[r2SCAN] Sc4Ru7As6 (No. 229): electronic DOS at the Fermi energy = 0.57 per eV per atom
[r2SCAN] La3Ga2Ge2 (No. 12): electronic DOS at the Fermi energy = 0.53 per eV per atom
[r2SCAN] Hf5CoSn3 (P63/mcm): electronic DOS at the Fermi energy = 0.67 per eV per atom
[r2SCAN] YIrSi3 (No. 107): electronic DOS at the Fermi energy = 0.25 per eV per atom
[r2SCAN] SrIrGe (No. 187): electronic DOS at the Fermi energy = 0.62 per eV per atom
[r2SCAN] Ca2Zn2Al3 (C2/m): electronic DOS at the Fermi energy = 0.43 per eV per atom
[r2SCAN] TiAl14 (No. 136): electronic DOS at the Fermi energy = 0.39 per eV per atom
[r2SCAN] CoGe4 (No. 139): electronic DOS at the Fermi energy = 0.36 per eV per atom
[r2SCAN+rVV10] H2Te (P21/m): electronic DOS at the Fermi energy = 0.14 per eV per atom
[r2SCAN] Sc4ZrNi2Bi (No. 140): electronic DOS at the Fermi energy = 0.77 per eV per atom
[r2SCAN] Ni5Zn2Ge (I4/mmm): electronic DOS at the Fermi energy = 0.53 per eV per atom
[r2SCAN] Ag12Ga6Al (No. 148): electronic DOS at the Fermi energy = 0.26 per eV per atom